Calculated properties

Task: estimate the ωB97X-D3(BJ) result for the exchange reaction ScBr3(g) + GeH4(g) → ScHBr2(g) + GeH3Br(g).
Answer: newly formed Sc–H bond distance in product 1 1.78 Å, BO_Mayer(Sc–H) of the new bond in product 1 0.97, Hirshfeld atomic charge of scandium in product 1 0.65 e, interatomic distance R(Ge-Br) of the newly created bond in the second product 2.30 Å, Mayer bond index for the Ge-Br bond formed in the second product 1.01 and Hirshfeld partial charge q(Ge) in the second product 0.30 e